SiI2CH2CHCH2(ads) → CH2CHCH2(ads) + SiI2(ads) on CoSi2(111) with Si termination was studied in RPBE//rev-vdW-DF2, where its activation energy (Ea) relative to the adsorbed reactant state equals 0.44 eV.
Within PBE0-D3(BJ), the gas-phase reaction Li(dmamp) → Li + dmamp (dmamp: 1-dimethylamino-2-methyl-2-propoxo) (remark: not checked against measurements) is found to have a bond dissociation enthalpy at 298 K of 380.7 kJ mol⁻¹ and a ΔS of reaction at T = 298 K and p = 1 bar of 138 J/(mol K).
Within r2SCAN+rVV10, the etch step (*N)2(*NH)SiH + H2O(g) → (*N)2(*NH)Si(OH) + H2(g) (H2O replacing H) on β-phase Si3N4 (0001) surface functionalized with NH2 at 6.0 groups/nm² and NH at 6.0 groups/nm² (1.50 nm² cell) is found to have a vacuum-aligned highest occupied level of the product slab, free of gaseous products of -4.48 eV, a lowest unoccupied energy level of the slab relative to vacuum after the reaction step and removal of any gaseous product of -0.57 eV and a change in outward dipole moment per cell after the reaction step and removal of any gaseous product, relative to the surface before the step of -0.13 e Å.
Within DD-r2SCAN, the Si(Y)–H(i) pair in cubic Y2O3 (in its lowest form at each charge) (remark: not checked against measurements) is found to have a V_rel (q = 0) of 0.9 Å³, a biaxial strain coefficient of the formation energy, (001) plane, tensile strain positive, charge state q = 0 of -8 meV/%, a strain derivative of the defect formation energy for uniaxial stress along [110] (tensile strain positive), charge state 0, minimum over defect orientations of -31 meV/% and a strain sensitivity of the defect formation energy under [110] uniaxial tensile stress, signed maximum over orientations (q = 0) of 24 meV/%.
Within ωB97M-V//ωB97X-D3(BJ), gaseous BBr3(NCMe) (name: (acetonitrile)tribromoboron) is found to have a C-centred 2p character of the orbital holding the additional electron in the structurally relaxed anion of 41 %, a N-centred 2p character of the orbital holding the additional electron in the structurally relaxed anion of 30 %, a C-centred 2s character of the orbital holding the additional electron in the structurally relaxed anion of 11 %, a H-centred 1s character of the orbital holding the additional electron in the structurally relaxed anion of 5 %, a Br-centred 4p character of the orbital holding the additional electron in the structurally relaxed anion of 4 % and a fraction of the relaxed anion's excess-electron orbital outside the occupied free-atom shells of 7 %.
MoO2(OH)⁻(g) → MoO(OH)⁻(g) + O(g) was studied in ωB97M-V//ωB97X-D3(BJ) (remark: not checked against measurements), where its ΔE_diss(0 K) equals 7.06 eV.
Within transition-state theory on optB88-vdW//r2SCAN+rVV10, the reaction [C5H9O2]* + Ru(tmm)(CO)3 → [C5H9O2]Ru(tmm)(CO)2* + CO (Ru(tmm)(CO)3 = tricarbonyl(trimethylenemethane)ruthenium) at a full inhibitor layer of pivalic acid (bound by tBuCOOH + OH* → C5H9O2* + H2O; 0.7 per nm²) on methylated a-SiO2 (SiOCH model) with 2.8 Si-CH3 and 1.4 OH per nm² (1.45 nm² cell, gas at 10 Pa) (remark: not checked against measurements; an unconfirmed saddle; one patch of a glass that a learned potential made; the slab may have a lower form; with estimated vibrations) is found to have a lg(r_net / s⁻¹) per site, competing pathways excluded, T = 150 °C of -16.4, a lg(r_net / s⁻¹) per site, competing pathways excluded, T = 250 °C of -13.4 and a lg(r_net / s⁻¹) per site, competing pathways excluded, T = 350 °C of -11.3.
the gas-phase reaction GaMe2Et → GaMeEt + Me was studied in a collision-limit estimate on PBE0-D3(BJ) (remark: not checked against measurements), where its log10 of the upper-bound first-order rate constant (s⁻¹) in the high-pressure limit at 200 °C equals -15.8, its log10 of the upper-bound first-order rate constant (s⁻¹) in the high-pressure limit at 300 °C equals -9.9 and its log10 of the upper-bound first-order rate constant (s⁻¹) in the high-pressure limit at 400 °C equals -5.7.
The reaction Si-O + H2 → Si-H + H-O of one molecule with one Si-O bond in a-Si2N2O (at one 1.68 Å bond picked for a low product, with the attacked Si bonded to 3 O and 1 N, and the leaving O to 2 Si at an angle of 89° to the bond) was studied in PBE0-D3(BJ) on r2SCAN+rVV10 geometries (remark: barely checked against measurements; a learned potential made the glass; probably about 0.2 eV too low, to judge by coupled cluster on molecules), where its energy of the activated complex relative to the free gas and the bare glass equals 2.20 eV and its E_act with respect to the molecule's most favorable state next to the bond equals 1.97 eV.
the reaction SiH3SiH2* → SiH3* + SiH2* on Ru(10-15) was studied in harmonic transition-state theory on RPBE//rev-vdW-DF2 (remark: an adsorbate has partly split; a lower path, on which other bonds change too, may exist), where its log10(kf/s⁻¹) at 200 °C equals 9.8, its log10(kf/s⁻¹) at 300 °C equals 10.3 and its log10(kf/s⁻¹) at 400 °C equals 10.7.
Within r2SCAN+rVV10, Pca2₁ Hf0.5Zr0.5O2 with 6.25% Sc on cation sites, compensated by vacancies on 1.56% of O sites (clamped to the polar phase's (111) plane at -1% biaxial strain, in its own lowest orientation, one quasi-random Hf15Zr15Sc2O63 cell) (remark: not checked against measurements) is found to have a ΔE vs. polar Pca21 film of -0.6 meV per formula unit.
the gas-phase dissociation SiI(OMe) → Si(OMe) + I was studied in PBE0-D3(BJ)//ωB97X-D3(BJ) (remark: not checked against measurements), where its D_0 equals 3.19 eV.
the reaction AlH(CH3)2F* + IrF5* → Al(CH3)2F* + IrHF5* on Al/Ir-terminated IrAl(110) was studied in harmonic transition-state theory on rev-vdW-DF2 (remark: this method missed its lab check on barriers; a bond is so stretched that an adsorbate may be little more than its pieces; only an estimate, as no saddle converged), where its log10 of the site-normalized forward rate constant in s⁻¹ at unit coverages, 200 °C equals 2.8, its log10 of the site-normalized forward rate constant in s⁻¹ at unit coverages, 300 °C equals 4.6 and its log10 of the site-normalized forward rate constant in s⁻¹ at unit coverages, 400 °C equals 5.9.
Within RPBE + defect scattering theory, interstitial C in Al2Ca in Fd-3m (remark: not checked against measurements) is found to have a dρ_0/dc (c → 0) of 14.7 μΩ cm per at.%.
SrTiO3 crystallized in a perovskite lattice ((111) film at -0.5% biaxial strain, space group P-1, pseudocubic axes a ≤ b ≤ c, single domain at 0 K and fixed strain) was studied in DFT-LDA (remark: the same calculation in r2SCAN+rVV10 missed its lab check; functionals disagree over twofold along one direction; functionals disagree on whether it's polar; omits the quantum motion that keeps real SrTiO3 non-polar), where its average static dielectric constant equals 420, its through-thickness static relative permittivity equals 408, its static dielectric constant ε0 in the a direction equals 462, its zero-frequency dielectric constant for E ∥ b equals 467 and its zero-frequency relative permittivity for E ∥ c equals 330.
The band of the rock of SiH3 bonded to Si (2 modes per cell) at the reacting site after the step Si2H6(g) → Si2H5* + H* (at the two atoms of one dimer (bare Si and bare Si)) on Si(001)-(2×1):H surface (termination intact outside the sites involved) (2.4 nm² cell) was studied in r2SCAN+rVV10 (remark: not checked against measurements; this method's intensities are noisy on Si and Ge, and weak ones by twofold or more; the product may have lower forms), where its IR band intensity per simulation cell (electric field along the surface normal) equals 10 km/mol.
An O atom (bonded to 2 In and 2 Zn; 3.17 Å from the defect) at an O vacancy holding one H (charge -1; as H on metal; the missing O was bonded to 1 In and 3 Zn; nearest metals Zn at 1.5 Å, Zn at 2.0 Å, Zn at 2.1 Å, In at 2.1 Å and In at 3.5 Å) in indium zinc oxide (amorphous, 1 In per 3 Zn) was studied in r2SCAN meta-GGA (remark: not checked against measurements; a learned potential made the glass; it may ionize in a larger cell; metals trap two of the electrons, and in HSE06 such forms are almost never as stable as charge +1; without the cell's charged background, about 0.2 eV higher per unit of positive charge; with the core hole its sign may differ), where its O 1s binding energy shift in the initial-state approximation, relative to the O mean in the pristine film equals 0.13 eV and its O 1s BE shift (initial state only, same atom, defective minus pristine) equals 0.15 eV.
Within r2SCAN+rVV10, the etch step ClF3(g) → ClF2 (near the surface, with no covalent bond to it) + F (on 1 B), where the ClF2 is held as an anion (ClF3 breaking its Cl-F bond) on monolayer h-BN (1.35 nm² cell) is found to have an E_HOMO − E_vac of the slab before reaction of -6.42 eV, a vacuum-referenced lowest unoccupied eigenvalue of the slab prior to the step of -0.83 eV and a μ⊥(TS) − μ⊥(initial surface) per cell, positive toward the vacuum of -0.52 e Å.
breakdown of CHC(O)CCHCHC already adsorbed on rhodium (211) into CCHCHCCO* and CH* was studied in optB88-vdW//rev-vdW-DF2 (remark: not checked against measurements), where its energy change of the surface reaction, each species adsorbed on its own equals -0.14 eV.
Within r2SCAN+rVV10, the reaction O-H* + Ru(EtCp)(NC4H4) → O-Ru(NC4H4)* + EtCpH (Ru(EtCp)(NC4H4) = (ethylcyclopentadienyl)(pyrrolyl)ruthenium) on amorphous TiO2 with 4.1 OH per nm² (1.46 nm² cell) (remark: not checked against measurements; one patch of a glass that a learned potential made) is found to have a final-state energy with products adsorbed, relative to reactants at infinite separation of -0.08 eV.
Cl on O's site in amorphous In-Ga oxide (In:Ga = 1:2) (at an O site originally bonded to Ga at 1.79 Å, Ga at 1.83 Å, Fermi level at the conduction band minimum, against ½Cl2 and ½O2) was studied in r2SCAN meta-GGA (remark: a learned potential made the glass; not checked against measurements; one site in one model), where its formation energy in charge state +1 equals 2.41 eV and its formation energy in charge state -1 equals 3.08 eV.
the first intermediate in the aqueous cleavage of the Si-N bond of Si(NH2)3-N(CH3)SiH3 (a cluster model of SiCN) by F⁻ (3 further explicit waters, etchant at 1 mol/L, associative path; at this point: adduct) was studied in B3LYP-D4/C-PCM, where its distance between the central Si and the leaving N equals 1.774 Å, its silicon–fluorine distance in the new bond equals 1.827 Å and its angle between the newly bound group and the leaving group at the reaction center equals 85 °.
One impact of a neutral 5 eV Cl atom on clean m-HfO2(-111) (incident along the normal, aimed at a point 0.1 Å from the highest Hf atom, on a line that passes 1.69 Å from O at the top and 0.10 Å from Hf 0.9 Å below the top, slab at 0 K) was studied in r2SCAN molecular dynamics (remark: not checked against measurements; one trajectory, not a mean), where its residual broken-bond count in the slab equals 0.00.
gaseous Zn(tBu)2 (name: bis(tert-butyl)zinc) was studied in B2GP-PLYP-D3(BJ)//ωB97X-D3(BJ) (remark: not checked against measurements; the ion is at best metastable), where its electron affinity E(optimized neutral) − E(optimized anion) equals -0.25 eV and its VDE (anion) equals 0.39 eV.
Lu5Si3C in P63/mcm (r2SCAN structure) was studied in r2SCAN + Boltzmann transport with a constant mean free path (remark: this method missed its lab check; so anisotropic that a polycrystal's value can lie far from the mean), where its 295 K Hall concentration (unsigned, from the mean Hall coefficient) equals 1.02 ×10²² cm⁻³ and its Hall mobility per nanometre of carrier mean free path (T = 295 K) equals 2.31 cm²/Vs.
the gas-phase reaction Si(CH3)3(NHSi(CH3)3) + cyclo[CH2SiH2CH2SiH2] → Si(CH3)3(CH2SiH2CH2SiH2NHSi(CH3)3) (second reactant: a molecular model of a carbosilane ring of two Si; surface modeled: a low-k organosilicate) was studied in transition-state theory with Eckart tunneling on PW6B95-D3(BJ)//ωB97X-D3(BJ) (remark: not checked against measurements), where its log10 k at 100 °C (high-pressure limit, k in cm³ molecule⁻¹ s⁻¹) equals -38.9, its log10 k at 200 °C (high-pressure limit, k in cm³ molecule⁻¹ s⁻¹) equals -34.3, its log10 k at 300 °C (high-pressure limit, k in cm³ molecule⁻¹ s⁻¹) equals -31.2 and its log10 k at 400 °C (high-pressure limit, k in cm³ molecule⁻¹ s⁻¹) equals -29.1.
Within r2SCAN+rVV10//rev-vdW-DF2, the loss of one N(CH3)2 ligand from Al(N(CH3)2)2F* to form Al(N(CH3)2)F* and N(CH3)2* on aluminum-terminated Al3Ti(110) (remark: the same calculation in rev-vdW-DF2 missed its lab check) is found to have an activation energy (Ea) relative to the adsorbed reactant state of 0.98 eV and an apparent activation energy relative to the gas-phase reactant of -2.10 eV.
Within scalar-relativistic Hartree-Fock, an isolated Na⁰–Tl⁰ atom pair (lowest electronic state found, spin-unrestricted) (remark: unlike r2SCAN's) is found to have a twice the total spin projection (2S_z) at 0.25 Å of 4, a twice the total spin projection (2S_z) at 0.9 Å of 4 and a twice the total spin projection (2S_z) at 1 Å of 4.
an O vacancy near the Al2O3/Ga-terminated GaAs(001) interface (5.8 Å into the amorphous Al2O3 from interface 1, the upper cation-terminated (001) face of GaAs against Al2O3, total charge +1, reaction: H in the O vacancy → the vacancy + H on a nearby anion) was studied in HISS + transition-state theory with a kT/h prefactor (remark: one path at one site in one model; an end point may not be fully relaxed; not checked against measurements), where its log10 of the ZPE-corrected forward rate constant in s⁻¹ at 125 °C equals -17.6, its log10 of the ZPE-corrected forward rate constant in s⁻¹ at 400 °C equals -4.9, its log10 of the ZPE-corrected reverse rate constant in s⁻¹ at 125 °C equals 9.6 and its log10 of the ZPE-corrected reverse rate constant in s⁻¹ at 400 °C equals 11.2.
Within transition-state theory on optB88-vdW//r2SCAN+rVV10 (no better than guessing on published processes), the initial uptake of methoxo(methyl)bis(methylcyclopentadienyl)hafnium after the inhibitor acetylacetone (enol) (100 Pa; a full layer wherever it stays) on clean copper (111) versus OH-terminated amorphous SiO2 (4.1 OH/nm²) (precursor at 10 Pa) (remark: r2SCAN+rVV10 missed its lab check on sticking probabilities; first steps on ideal surfaces, not a film's selectivity; one patch of a glass that a learned potential made; the limits are for a further step that takes 1 s or no time; the reference surface relaxed to a lower form; the slab has a lower form; this approach missed its lab check on selectivity; uptake on Cu(111) may be too low) is found to have a lower limit of log10 r_uptake(Cu(111)) − log10 r_uptake(SiO2) at 150 °C of -10.3, a lower limit of log10 r_uptake(Cu(111)) − log10 r_uptake(SiO2) at 250 °C of -9.7, a lower limit of log10 r_uptake(Cu(111)) − log10 r_uptake(SiO2) at 350 °C of -9.2, an upper estimate of log10 of the uptake rate on Cu(111) relative to SiO2 at 150 °C of -2.1, an upper estimate of log10 of the uptake rate on Cu(111) relative to SiO2 at 250 °C of -3.1 and an upper estimate of log10 of the uptake rate on Cu(111) relative to SiO2 at 350 °C of -3.6.
Within HSE06 (relaxed in HSE06), two H trapped at one O vacancy in amorphous In–Ga–Zn–O with an In:Ga:Zn cation ratio of 10:1:1 (mean over sites) (remark: a learned potential made the glass; not checked against measurements; in r2SCAN it would probably ionise first at some sites; a larger cell would probably lower r2SCAN's barrier at most sites) is found to have a lowest single-step barrier from two metal-bound H atoms to one metal-bound H and a hydroxyl in charge state 0 of 1.46 eV.
Within harmonic transition-state theory on r2SCAN+rVV10//rev-vdW-DF2, the surface reaction HI* + O* → OH* + I* on the Co/Si-terminated CoSi(100) surface (remark: the same calculation in rev-vdW-DF2 missed its lab check on barriers; the energy of spin polarization is rev-vdW-DF2's; the slab's lower magnetic state isn't used) is found to have a log10 of the site-normalized forward rate constant in s⁻¹ at unit coverages, 200 °C of 9.9, a log10 of the site-normalized forward rate constant in s⁻¹ at unit coverages, 300 °C of 10.4, a log10 of the site-normalized forward rate constant in s⁻¹ at unit coverages, 400 °C of 10.7 and a lg(k_rev/s⁻¹) at 300 °C, site-normalised, unit coverages of -0.4.